Compound & Space group & System & Functional & Remark & Result \\
\hline
Be$_{4}$SO$_{3}$ & Cm, no. 8 & - & RPA@r2SCAN & doubtful: it includes the strain energy of another functional's geometry & energy of mixing from BeO and BeS in the P63mc structure 295.4 meV/atom \\
Zr$_{2}$N$_{2}$Te & P6$_{3}$/mmc, no. 194 & ε$_{biax}$ = +2% in the (0001) plane, all other strains zero & PBEsol & - & density of states within about 0.2 eV of the Fermi level 0.126 states/eV per atom; energy relative to the unstrained cell 14.05 meV/atom; mean in-plane stress, positive in tension 6.539 GPa \\
BaRuF$_{6}$ & R$\bar{3}$m, no. 166 & - & SevenNet-l3i5 (machine-learned potential) & - & bulk modulus 52 GPa \\
Ga$_{4}$C$_{3}$ & R$\bar{3}$m, no. 166 & - & r2SCAN & - & hole mass (harmonic mean over directions) 0.365 m_e \\
Ag$_{2}$TlGaO$_{4}$ & P$\bar{3}$m1, no. 164 & - & HSE06 & - & bulk modulus 125 GPa \\
ordered Ba$_{0.25}$Sr$_{0.75}$SnO$_{3}$ & P4/mmm, no. 123 & - & MACE-MPA-0 (machine-learned potential) & - & elastic constant C44 77.59 GPa; Poisson's ratio (Hill average) 0.244; longitudinal speed of sound in a polycrystal 6.311 km/s; transverse speed of sound in a polycrystal 3.674 km/s; elastic Debye temperature 502.6 K \\
ordered Cd$_{0.8}$Zn$_{0.2}$S$_{0.2}$Te$_{0.8}$ & R3m, no. 160 & - & PBEsol & - & shear modulus (Hill average) 15.93 GPa; Young's modulus (Hill average) 42.77 GPa; elastic constant C11 69.58 GPa; elastic constant C12 33.13 GPa; elastic constant C13 30.77 GPa \\
TaNbWRu & P4mm, no. 99 & - & HSE06 & - & density of states within about 0.2 eV of the Fermi level 0.278 states/eV per atom; mean Fermi velocity 4.787 10⁵ m/s; shear modulus (Hill average) 115.3 GPa; Young's modulus (Hill average) 302.1 GPa; elastic constant C11 486.9 GPa; elastic constant C12 162.2 GPa \\
InAlBP$_{3}$ & Cm, no. 8 & - & PBEsol & - & longitudinal speed of sound in a polycrystal 6.710 km/s; transverse speed of sound in a polycrystal 3.820 km/s; elastic Debye temperature 478.9 K \\
SbScO$_{3}$ & R3m, no. 160 & - & PBEsol & - & transverse speed of sound in a polycrystal 2.641 km/s; elastic Debye temperature 361.2 K \\
Cd3ZnS3Te & P3m1 & +1.5% biaxial strain in the (0001) plane & PBE0 & - & computed smallest direct gap 1.356 eV \\
ZnInGaSe$_{4}$ & I$\bar{4}$, no. 82 & - & r2SCAN & - & volume 25.7 Å³/atom \\
cubic Sr3AsBr3 & Pm-3m & - & MS0 & - & volume 35.4 Å³/atom \\
Li$_{2}$SiN$_{2}$ & I4/mmm, no. 139 & fixed Li$_{2}$CN$_{2}$ cell & PBEsol & - & mean distance to the nearest neighbour 1.717 Å; mean distance from the Si site to its 2 nearest neighbours 1.577 Å \\
HfCo2Al & I4/mmm & - & HSEsol & - & computed band gap 0.00 eV \\
B$_{4}$PAsSb$_{2}$ & Pmm2, no. 25 & at 4 GPa & PET-MAD-S 1.6 (machine-learned potential) & without LO-TO splitting & highest zone-center phonon frequency 758 cm-1 \\